Zr$_{2}$Ru$_{3}$IrSi$_{2}$Ge [Amm2, no. 38] was studied in HSE06 (remark: doubtful: the average over energy may be far from the value at the Fermi level itself, and can even change the other way), where its mean density of states in a window of roughly ±0.2 eV centred on E$_{F}$ equals 0.302 states/eV per atom.